First-principles data

| crystal | symmetry | case | theory | density of states within about 0.2 eV of the Fermi level [states/eV per atom] |
|---|---|---|---|---|
| rhombohedral VS$_{2}$ | R-3m | nanosheet, 2 layers | LDA | 0.729 |
| hexagonal HfMoN$_{2}$ | P-6m2 | (11-20) facet, 8.8 Å film | r2SCAN | 0.446 |